DFT results

Within rev-vdW-DF2//r²SCAN+rVV10, the reaction C3H9Si* + H2 → C3H10Si + H* at a full inhibitor layer of (dimethylamino)trimethylsilane (bound by SiMe3(NMe2) + H* → SiC3H9* + C2H7N; 2.7 per nm²) on OH-terminated a-WO3 (4.1 OH/nm²) as a model for tungsten native oxide (1.46 nm² of surface per supercell) (remark: r2SCAN+rVV10 missed its lab check on layers' densities and losses; one patch of a glass that a learned potential made) is found to have a reaction energy from the separated reactants to the adsorbed products of 1.10 eV, a ΔE_rxn (separated reactants → separated products) of 1.42 eV and an E_des of the gaseous product of 0.32 eV.

Within r²SCAN+rVV10//rev-vdW-DF2, the elementary step CCHCHCHCH(C)O* + * → CCHCCHCH(C)O* + H* on Ru(10-15) (remark: not checked against measurements) is found to have a ΔE_r (each adsorbed species calculated separately) of 0.38 eV.

The reaction SiHCl(g) → SiHCl* (addition to dangling bonds; the Si atom bridges the two sites) at the two atoms of the upper terrace's last dimer (bare Si and bare Si) on otherwise H-terminated Si(001)-(2×1) with rebonded SB steps (slab model with a 4.73 nm² lateral cell) was studied in HSE06-D3(BJ)//r²SCAN+rVV10 with a CCSD(T) cluster correction (remark: not checked against measurements), where its energy of reaction, from isolated reactants to product equals -3.04 eV.

The reaction Sb (adatom) + Ge (top layer) → Sb (top layer) + Ge (adatom) (an adatom's exchange into the top layer) on otherwise bare Si(001)-2×1 surface with a full top layer of Ge atoms (slab model with a 2.36 nm² lateral cell) was studied in r²SCAN+rVV10 (remark: not checked against measurements), where its reaction energy equals -0.04 eV.

The reaction O-H* + AlMe2(OiPr) → O-AlMe2* + iPrOH (AlMe2(OiPr) = isopropoxodimethylaluminium) on amorphous Al2O3 with 7.2 OH per nm² (1.11 nm² cell) was studied in r²SCAN+rVV10 (remark: not checked against measurements; includes a surface proton's move; one patch of a glass that a learned potential made; the slab has a lower form), where its reaction energy from the separated reactants to the adsorbed products equals -2.42 eV, its ΔE_rxn (separated reactants → separated products) equals -1.79 eV and its E_des of the gaseous product equals 0.62 eV.

The reaction O-H* + Ru(acac)2(CO)2 → O-Ru(acac)(CO)2* + Hacac (Ru(acac)2(CO)2 = bis(acetylacetonato)dicarbonylruthenium) on amorphous SiO2 with 4.1 OH per nm² (1.45 nm² cell) was studied in HSE06-D3(BJ)//r²SCAN+rVV10 (remark: not checked against measurements; one patch of a glass that a learned potential made; the slab has a lower form), where its reaction energy from the separated reactants to the adsorbed products equals -0.98 eV, its ΔE_rxn (separated reactants → separated products) equals 0.84 eV, its E(separated products) − E(separated reactants), with the surface annealed equals 0.49 eV and its E_des of the gaseous product equals 1.82 eV.

The reaction Hf(NMe2)4 → C8H23HfN4* + H* (by C-H scission; Hf(NMe2)4 = tetrakis(dimethylamido)hafnium) at a full inhibitor layer of acetic acid (bound by AcOH → C2H3O* + O* + ½ H2; 3.9 per nm²) on Mo(110) (clean surface) (1.54 nm² of surface per supercell) was studied in r²SCAN+rVV10 (remark: not checked against measurements; a product has no bond to the surface, and might desorb), where its reaction energy from the separated reactants to the adsorbed products equals -0.32 eV.

Within rev-vdW-DF2, the reaction Ti(N(CH3)2)2(C2H5)Cl* → Ti(N(CH3)2)2Cl* + C2H5* on Al-terminated γ-TiAl(110) (remark: this method puts whole depositions too far uphill) is found to have a ΔE_r (each adsorbed species calculated separately) of -0.04 eV.

The reaction Hf(MeCp)2Me(OMe) → Hf(MeCp)2(OMe)* + Me* (Hf(MeCp)2Me(OMe) = methoxo(methyl)bis(methylcyclopentadienyl)hafnium) at a full inhibitor layer of acetic acid (bound by AcOH → C2H3O2* + ½ H2; 6.7 per nm²) on Cu(111) (clean surface) (1.48 nm² of surface per supercell) was studied in r²SCAN+rVV10 (remark: not checked against measurements; a product has no bond to the surface, and might desorb; the inhibitors move aside, over an unknown barrier), where its reaction energy from the separated reactants to the adsorbed products equals 0.79 eV.

The reaction O-H* + AlMe2(OiPr) → O-AlMe2* + iPrOH (AlMe2(OiPr) = isopropoxodimethylaluminium) on TiN(111), with a full layer of O in the places of the next N, and H on one O in three (0.93 nm² cell) was studied in rev-vdW-DF2//r²SCAN+rVV10 (remark: not checked against measurements), where its reaction energy from the separated reactants to the adsorbed products equals -2.31 eV, its ΔE_rxn (separated reactants → separated products) equals -0.37 eV, its E(separated products) − E(separated reactants), with the surface annealed equals -0.72 eV and its E_des of the gaseous product equals 1.95 eV.

the surface reaction H2O* + I* → HI* + OH* on the Al-terminated (001) surface of θ-CuAl2 was studied in rev-vdW-DF2 (remark: not checked against measurements), where its ΔE_r (each adsorbed species calculated separately) equals 0.48 eV.

the reaction cyclo[CH2CH2CHCHCH]* → CpH* + H* on Si-terminated CoSi2(111) was studied in r²SCAN+rVV10//rev-vdW-DF2 (remark: not checked against measurements), where its ΔE_r (each adsorbed species calculated separately) equals 0.07 eV.

Within r²SCAN+rVV10, the etch step (*Si)SiH3 + H(g) → *Si• + SiH4(g) (H• breaking the last Si-Si back bond; once the site has reacted with 2 H2) on (2×1) Si0.5Ge0.5(100) with one hydrogen atom chemisorbed on each atom of the surface dimers (at a site with one Si that starts bonded to H at 1.48, H at 1.49, H at 1.49 and Si at 2.35 Å, whose 2.35 Å bond breaks, 1.22 nm² cell) (remark: not checked against measurements; may include the relief of strain in an etched pit; one random arrangement of the alloy) is found to have a ΔE (separated reactants → separated products) of -1.32 eV, a ΔE (separated reactants → adsorbed products) of -1.57 eV and a desorption energy E_des of the volatile product of 0.25 eV.

Within r²SCAN+rVV10//rev-vdW-DF2, the reaction SiClI2* → SiI2* + Cl* on Si-terminated tetragonal MoSi2(112) (remark: not checked against measurements; a pose with a barely broken bond is lower) is found to have a ΔE_r (each adsorbed species calculated separately) of -0.47 eV.

The reaction MoCl5 → MoCl4* + Cl* at a full inhibitor layer of acetylacetone (enol) (bound by Hacac + OH* → C5H7O2* + H2O; 2.8 per nm²), less one molecule per cell, on wurtzite CoO(0001) with 5.7 bridging OH per nm² (a model of cobalt's native oxide) (1.40 nm² cell) was studied in HSE06-D3(BJ)//r²SCAN+rVV10 (remark: not checked against measurements; a product has no bond to the surface, and might desorb; a surface atom is drawn up, over an unknown barrier), where its reaction energy from the separated reactants to the adsorbed products equals -3.90 eV.

Within r²SCAN on r²SCAN+rVV10 geometries, the reaction Si-OH + H2O → Si-OH + H2O of one molecule with one Si-OH bond in amorphous SiO2 network averaging 1/6 OH group per Si atom (model stoichiometry Si36O75H6) (at a representative 1.61 Å Si–O bond, with the attacked Si coordinated by 4 O, and the leaving O by 1 H and 1 Si at 127° to that bond) (remark: the same calculation in r2SCAN+rVV10 missed its lab check on reaction energies; the glass is a bond-switching model; an exchange, so it measures only a rearrangement of the glass) is found to have a reaction energy ΔE (from the isolated molecule and bare glass, byproduct released as gas, negative if favorable) of 0.00 eV.

the surface step Rh(CH2CHCH2)* + H* → Rh* + CH3CHCH2* on a Rh(111) surface was studied in optB88-vdW//rev-vdW-DF2 (remark: this method puts whole depositions too far uphill), where its ΔE_r (each adsorbed species calculated separately) equals 0.48 eV.

The etch step (*N)2SiF2 + H2O(g) → (*N)SiF2(OH) + *NH (H2O breaking the Si-N back bond; once the site has reacted with 1 HF) on amorphous Si3N4 with 4.3 F and 4.3 NH per nm² (four-coordinate silicon site, initial bond distances 1.58 and 1.58 Å to fluorine, 1.73 and 1.74 Å to nitrogen, 1.16 nm² cell) was studied in r²SCAN+rVV10 (remark: not checked against measurements; its edge-sharing tetrahedra may be unusually reactive; one patch of a glass that a learned potential made; one site of one small amorphous model; the surface is metastable, as it has a lower form), where its reaction energy referenced to the separated reactants equals -0.76 eV.

the reaction CHNH2* → CNH2* + H* on N-terminated ε-TaN(10-11) was studied in optB88-vdW//rev-vdW-DF2 (remark: not checked against measurements), where its ΔE_r (each adsorbed species calculated separately) equals -0.33 eV.

the reaction CN* → C* + N* on Ni/Si-terminated NiSi(010) (axes b < a < c) was studied in r²SCAN+rVV10//rev-vdW-DF2 (remark: not checked against measurements), where its ΔE_r (each adsorbed species calculated separately) equals -0.59 eV.

Within optB88-vdW//rev-vdW-DF2, decomposition of adsorbed Rh(C2H5)(PF3)2 to adsorbed Rh(PF3)2 and adsorbed C2H5 on Al/Rh-terminated RhAl(110) (remark: this method puts whole depositions too far uphill) is found to have a ΔE_r (each adsorbed species calculated separately) of -0.41 eV.

Within RPBE//rev-vdW-DF2, the reaction HCN* → CH* + N* on Si-terminated TiSi(210) (axes b < c < a) (remark: not checked against measurements) is found to have a ΔE_r (each adsorbed species calculated separately) of -0.58 eV.

Within RPBE//rev-vdW-DF2, the reaction CH2OH* → CH2* + OH* on Al/Co-terminated CoAl(110) (remark: not checked against measurements) is found to have a ΔE_r (each adsorbed species calculated separately) of -0.71 eV.

The reaction H* + H* → H2(g) (recombinative desorption) at two bonded surface atoms (Ga-H and N-H) on +3.0% in-plane-strained GaN(10-10) with no spectator adsorbates (slab model with a 1.40 nm² lateral cell) was studied in rev-vdW-DF2//r²SCAN+rVV10 (remark: not checked against measurements), where its overall reaction energy, products separated equals 1.69 eV, its surface reaction energy excluding product desorption equals 1.59 eV and its desorption energy of the gas-phase product equals 0.09 eV.